Q: What does HSE06 give for the (11-20) surface of KScSe2 [P-3m1] (13.7 Å film)?
A: The electron affinity is 2.5 eV.

Q: What does MVS give for a (100)-oriented monoclinic MoTa5 surface [C2/m, No. 12] (14.7 Å slab)?
A: The theoretical band gap is 0.0 eV.

Q: What does AM05 give for trigonal AsCrHf [P31m, No. 157]?
A: The density of states within about 0.4 eV of the Fermi level is 0.754 states/eV per atom.

Task: estimate the mTASK result for a neutral missing Cd atom (site 4 of 5) in triclinic Cd5Hg3Se6Te2 [P1, No. 1] (32-atom supercell).
Answer: theoretical widest gap near the Fermi level 1.097 eV and theoretical gap between filled and empty levels 0.000 eV

Q: What does PBEsol+SOC give for a (110)-oriented cubic MnRhSb surface [F-43m, No. 216] (4.2 Å slab) (remark: doubtful: it includes the strain energy of another functional's geometry)?
A: The surface energy is 1.3 J/m2.

Task: estimate the rev-vdW-DF2 result for monoclinic Hf2S4Se2Sn [Cm, No. 8].
Answer: energy of formation -1.2 eV/atom

Q: What does rVV10 give for a neutral missing Se atom (site 1 of 5) in trigonal HfPt4Se10 [P-3m1, No. 164] (45-atom supercell)?
A: The density of states within about 0.4 eV of the Fermi level is 0.296 states/eV per atom.

Q: What does PBEsol give for a (001)-oriented monoclinic FeSbSe surface [P21/c, No. 14] (11.3 Å slab) (remark: doubtful)?
A: The electron affinity is 4.5 eV.

Q: What does vdW-DF give for substitutional Ta on the Mo site in tetragonal MoNb2Si2 [P4/mbm, No. 127] (substituted fraction x = 1/6) (remark: doubtful: it includes the strain energy of another functional's geometry)?
A: The substitution energy is -0.4 eV.

Task: estimate the r²SCAN+rVV10 result for a (110)-oriented tetragonal MnMoNbTa surface [P4mm, No. 99] (8.8 Å slab) (remark: doubtful: the cells may be in different spin or electronic states, so their differences needn't come from the stated change).
Answer: density of states within about 0.2 eV of the Fermi level 0.824 states/eV per atom

Q: What does vdW-DF-cx give for a (001)-oriented tetragonal Ba2O4V surface [I4/mmm, No. 139] (6.6 Å slab)?
A: The work function is 1.7 eV.

Task: estimate the r2SCAN result for substitutional Zr on the Hf site in cubic Al4HfTa [F-43m, No. 216] (substituted fraction x = 1/4).
Answer: reflectance at 589 nm 53.71 %, refractive index at 589 nm 3.965, extinction coefficient at 589 nm 3.100, refractive index at 193 nm 1.391 and extinction coefficient at 193 nm 2.597

Q: What does PET-OMat-S+D3(BJ) (machine-learned potential) give for a nanosheet of monoclinic Bi2Sb4SeTe8 [Cm, No. 8] (2 monolayers)?
A: The cleavage energy is 0.4 J/m2.

Q: What does r2SCAN give for tetragonal LaMg2Pt2 [I4/mmm, No. 139]?
A: The lattice constant a is 4.122 Å, the lattice constant c is 12.44 Å, the density is 9.077 g/cm³, the mean distance to the nearest neighbour is 2.803 Å and the shortest distance between two atoms is 2.698 Å.

Task: estimate the SevenNet-0 (machine-learned potential) result for orthorhombic AlO5Ti2 [Cmcm, No. 63] (remark: without LO-TO splitting).
Answer: top optical phonon 749 cm-1

Q: What does r²SCAN+rVV10 give for monoclinic Ge2S3Sb [P21/m, No. 11]?
A: The lattice constant a is 7.526 Å, the lattice constant b is 3.563 Å, the lattice constant c is 10.54 Å, the density is 4.267 g/cm³, the mean distance to the nearest neighbour is 2.404 Å and the β of the conventional cell is 90.71 °.